the gas-phase protolysis WBr5 + HI → WBr4I + HBr; r2SCAN-D4//ωB97X-D3(BJ) (remark: the same calculation in ωB97M-V missed its lab check on activation energies; strong spin-orbit coupling is left out); enthalpic barrier at 298 K from infinitely separated reactants along the doublet reaction path: 5.3 kJ/mol
the gas-phase ligand exchange SiH2Cl2 + SiH4 → SiH3Cl + SiH3Cl; ωB97M-V//ωB97X-D3(BJ) (remark: not checked against measurements); enthalpy barrier at 298 K with respect to the free reactants on the singlet potential energy surface: 174.5 kJ/mol
the gas-phase abstraction Al(CH3CH(CH3)O)(CH3)2 + O → Al(CH3C(CH3)O)(CH3)2 + OH; PBE0-D3(BJ)//ωB97X-D3(BJ) (remark: the same calculation in ωB97M-V missed its lab check on activation energies; the saddle lies below the separated products); ΔH‡ (298 K, triplet path, vs. separated reactants): -145.7 kJ/mol
gas-phase ligand-exchange reaction MoH3Cl + SiH4 → MoH4 + SiH3Cl; ωB97M-V//ωB97X-D3(BJ) (remark: not checked against measurements; the saddle lies below the separated products); ΔH‡ (298 K, triplet path, vs. separated reactants): 66.9 kJ/mol
vapor-phase conversion of NbF5 to Nb(CH3C(O)O)F4 by protonolysis with CH3C(O)OH (byproduct HF); ωB97M-V//ωB97X-D3(BJ) (remark: this method missed its lab check on activation energies; the saddle lies below the separated products); enthalpy barrier at 298 K with respect to the free reactants on the singlet potential energy surface: -13.0 kJ/mol
the gas-phase reaction MoO2(acac)2 + SiH3NHSiH3 → MoO2(N(SiH3)2)(acac) + Hacac, second reactant: a molecular model of an imide bridge; surface modeled: silicon nitride; Hacac: acetylacetone (enol), acac: acetylacetonate; PBE0-D3(BJ)//ωB97X-D3(BJ) (ωB97X-V for some structures) (remark: not checked against measurements; the saddle lies below the separated products); enthalpy barrier at 298 K with respect to the free reactants on the singlet potential energy surface: 11.2 kJ/mol
gas-phase oxidative addition Mo(CH2CHCH2)Cp(CO) + CH4 → MoH(CH2CHCH2)(CH3)Cp(CO); PW6B95-D3(BJ)//ωB97X-D3(BJ) (remark: the same calculation in ωB97M-V missed its lab check on activation energies); enthalpy barrier at 298 K with respect to the free reactants on the singlet potential energy surface: 42.1 kJ/mol
gas-phase ligand-exchange reaction SiH3N(CH3)2 + SiF4 → SiH2FN(CH3)2 + SiHF3; CCSD(T)//ωB97X-D3(BJ) (remark: not checked against measurements); enthalpy barrier at 298 K with respect to the free reactants on the singlet potential energy surface: 143.8 kJ/mol
oxidative addition reaction CoCl2 + CH3CH2I → Co(C2H5)Cl2I in the gas phase; PBE0-D3(BJ)//ωB97X-D3(BJ) (remark: the same calculation in ωB97M-V missed its lab check on activation energies; backside and radical paths weren't searched); enthalpic barrier at 298 K from infinitely separated reactants along the doublet reaction path: 142.3 kJ/mol
vapor-phase protolysis InCp + CH3CH2OH → In(CH3CH2O) + C5H6; PBE0-D3(BJ)//ωB97X-D3(BJ) (remark: the same calculation in ωB97M-V missed its lab check on activation energies; the saddle lies below the separated products); enthalpy barrier at 298 K with respect to the free reactants on the singlet potential energy surface: 48.3 kJ/mol
oxidative addition reaction Ni(CO)3 + HF → NiHF(CO)3 in the gas phase; ωB97M-V//ωB97X-D3(BJ) (remark: this method missed its lab check on activation energies); enthalpy barrier at 298 K with respect to the free reactants on the singlet potential energy surface: 152.4 kJ/mol
gas-phase protolysis WH(NH2)Cp2 + NH3 → W(NH2)2Cp2 + H2; r2SCAN-D4//ωB97X-D3(BJ) (remark: the same calculation in ωB97M-V missed its lab check on activation energies); enthalpy barrier at 298 K with respect to the free reactants on the singlet potential energy surface: 152.8 kJ/mol
gas-phase protolysis PtH2(MeCp)(CH3) + H2 → PtH3(MeCp) + CH4; ωB97M-V//ωB97X-D3(BJ) (remark: this method missed its lab check on activation energies; part of the path wasn't followed, so the barrier may be higher); enthalpy barrier at 298 K with respect to the free reactants on the singlet potential energy surface: 191.0 kJ/mol
gas-phase protolysis MoHCp2F + HF → MoCp2F2 + H2; PW6B95-D3(BJ)//ωB97X-D3(BJ) (remark: the same calculation in ωB97M-V missed its lab check on activation energies); enthalpy barrier at 298 K with respect to the free reactants on the singlet potential energy surface: 163.6 kJ/mol
reaction of InF3 with CH3SH to form In(CH3S)F2 and HF in the gas phase; ωB97M-V//ωB97X-D3(BJ) (remark: this method missed its lab check on activation energies; the saddle lies below the separated products); enthalpy barrier at 298 K with respect to the free reactants on the singlet potential energy surface: -65.1 kJ/mol
reaction Si(CH3)2(N(CH3)2)(OH)(g) + H2O(g) → Si(CH3)(N(CH3)2)(OH)2(g) + CH4(g); PBE0-D3(BJ)//ωB97X-D3(BJ) (remark: the same calculation in ωB97M-V missed its lab check on activation energies); enthalpy barrier at 298 K with respect to the free reactants on the singlet potential energy surface: 163.4 kJ/mol
gas-phase silylation Ni(acac)2 + SiH2Cl2 → Ni(SiHCl2)(acac) + Hacac, Hacac: acetylacetone (enol), acac: acetylacetonate; PBE0-D3(BJ)//ωB97X-D3(BJ) (remark: not checked against measurements; the saddle lies below the separated products; a ground state's spin is unsure); ΔH‡ (298 K, triplet path, vs. separated reactants): 108.1 kJ/mol
bimolecular gas-phase abstraction step NH2 + Zn(C2H5)2 → NH3 + Zn(C2H4)(C2H5); PBE0-D3(BJ)//ωB97X-D3(BJ) (remark: the same calculation in ωB97M-V missed its lab check on activation energies); enthalpic barrier at 298 K from infinitely separated reactants along the doublet reaction path: -39.2 kJ/mol
reaction of Ta(CH3)3Cl2 with HI to form Ta(CH3)2Cl2I and CH4 in the gas phase; r2SCAN-D4//ωB97X-D3(BJ) (remark: the same calculation in ωB97M-V missed its lab check on activation energies); enthalpy barrier at 298 K with respect to the free reactants on the singlet potential energy surface: 19.6 kJ/mol
gas-phase ligand-exchange reaction GaH2(C2H5) + SiH4 → GaH3 + SiH3CH2CH3; r2SCAN-D4//ωB97X-D3(BJ) (remark: not checked against measurements); enthalpy barrier at 298 K with respect to the free reactants on the singlet potential energy surface: 93.2 kJ/mol
gas-phase abstraction Rh(MeCp)(chd) + O → Rh(cyclo[C(CH2)CHCHCHCH])(chd) + OH, chd: 1,3-cyclohexadiene; PW6B95-D3(BJ)//ωB97X-D3(BJ) (remark: the same calculation in ωB97M-V missed its lab check on activation energies; the saddle lies below the separated products; a far lower saddle may exist); ΔH‡ (298 K, triplet path, vs. separated reactants): -92.3 kJ/mol
gas-phase silyl group transfer between SiH2I2 and SiH2Cl2 producing SiHCl2SiHI2 and H2; CCSD(T)//ωB97X-D3(BJ) (remark: not checked against measurements; its basis overbinds saddles with such heavy atoms, so the barrier is probably too low); enthalpy barrier at 298 K with respect to the free reactants on the singlet potential energy surface: 270.3 kJ/mol
reaction of AlH(CH3)2 with CH3SH to form AlH(CH3S)(CH3) and CH4 in the gas phase; ωB97M-V//ωB97X-D3(BJ) (remark: this method missed its lab check on activation energies); enthalpy barrier at 298 K with respect to the free reactants on the singlet potential energy surface: 17.4 kJ/mol
gas-phase protolysis MgCp2 + HCOOH → Mg(HCOO)Cp + CpH; ωB97M-V//ωB97X-D3(BJ) (remark: this method missed its lab check on activation energies); enthalpy barrier at 298 K with respect to the free reactants on the singlet potential energy surface: -18.4 kJ/mol
gas-phase ligand-exchange reaction SiF4 + SiCl4 → SiClF3 + SiCl3F; PW6B95-D3(BJ)//ωB97X-D3(BJ) (remark: not checked against measurements); enthalpy barrier at 298 K with respect to the free reactants on the singlet potential energy surface: 164.1 kJ/mol
the gas-phase oxidative addition IrCp + CH3OH → IrH(CH3O)Cp; ωB97M-V//ωB97X-D3(BJ) (remark: this method missed its lab check on activation energies; strong spin-orbit coupling is left out); ΔH‡ (298 K, triplet path, vs. separated reactants): -40.9 kJ/mol
gas-phase ligand-exchange reaction TaH2I3 + AlH3 → TaH3I2 + AlH2I; PBE0-D3(BJ)//ωB97X-D3(BJ) (remark: not checked against measurements; the saddle lies below the separated products); enthalpy barrier at 298 K with respect to the free reactants on the singlet potential energy surface: -126.3 kJ/mol
the gas-phase abstraction Ti(CH3)2Cp2 + CH3 → Ti(CH2)(CH3)Cp2 + CH4; r2SCAN-D4//ωB97X-D3(BJ) (remark: the same calculation in ωB97M-V missed its lab check on activation energies); enthalpic barrier at 298 K from infinitely separated reactants along the doublet reaction path: 21.8 kJ/mol
reaction of Sn(CH3)2(OH)2 with H2O to form Sn(CH3)(OH)3 and CH4 in the gas phase; CCSD(T)//ωB97X-D3(BJ) (remark: the same calculation in ωB97M-V missed its lab check on activation energies; its basis overbinds saddles with such heavy atoms, so the barrier is probably too low); enthalpy barrier at 298 K with respect to the free reactants on the singlet potential energy surface: 127.7 kJ/mol
gas-phase protolysis MoH2(EtCp)2 + HCOOH → MoH(EtCp)2(HCOO) + H2; PW6B95-D3(BJ)//ωB97X-D3(BJ) (remark: the same calculation in ωB97M-V missed its lab check on activation energies); enthalpy barrier at 298 K with respect to the free reactants on the singlet potential energy surface: 122.1 kJ/mol
the gas-phase ligand exchange IrCl3 + SiH3N(CH3)2 → Ir(N(CH3)2)Cl2 + SiH3Cl; ωB97M-V//ωB97X-D3(BJ) (remark: not checked against measurements; strong spin-orbit coupling is left out); ΔH‡ (298 K, triplet path, vs. separated reactants): -77.4 kJ/mol
gas-phase abstraction Rh(C2H4)2(acac) + O → Rh(CH3C(O)CHC(CH2)O)(C2H4)2 + OH, acac: acetylacetonate; ωB97M-V//ωB97X-D3(BJ) (remark: this method missed its lab check on activation energies); ΔH‡ (298 K, triplet path, vs. separated reactants): 17.6 kJ/mol